compound; case; functional; remark; mean bond distance of the stretching bonds [angstrom]
amorphous SiO2 with 4.1 OH per nm²; band of the Si-O stretch of OH bonded to Si (3 modes per cell) at the reacting site before the step O-H* + O-Hf(OH)3* → (O)2Hf(OH)2* + H2O (earlier: HfCl4 binds at O-H and loses Cl as HCl, then H2O replaces the grafted group's Cl with OH, releasing HCl (three times)), 1.5 nm² cell; GGA-PBEsol; one small patch, and a learned potential made the glass; 1.615